Computed values

PET-OMat-S (machine-learned potential) gives HfSc2Au [P4/mmm] a bulk elastic modulus of 82 GPa.
PET-OMat-S (machine-learned potential) predicts that CaCu2Ge4La [Amm2, orthorhombic] has a bulk elastic modulus of 72 GPa.
AFQMC predicts that CaF2 [Fm-3m] has a bulk elastic modulus of 86 GPa. Experimentally, CaF2 (Fm-3m) has a bulk modulus of 86.4 GPa (fluorite, isotropic polycrystal average).
SOGGA gives AsIn2P [P4/mmm, tetragonal] (1:1 superlattice) a bulk elastic modulus of 81 GPa.
r2SCAN predicts that fluorite-type O2Sn [Fm-3m, cubic] has a bulk elastic modulus of 228 GPa. Experimentally, O2Sn (cassiterite, P42/mnm) has a bulk modulus of 218 GPa (isothermal).
PET-MAD-S 1.6 (machine-learned potential) predicts that W4BC [P2/c] (1 + 1 superlattice) has a bulk elastic modulus of 310 GPa.
HSE06 predicts that AlNbW2 [P4/mmm, tetragonal] has a bulk elastic modulus of 228 GPa.
PBEsol gives GeO6SiSr2 [P4/mmm, tetragonal] (1:1 superlattice) a bulk elastic modulus of 199 GPa.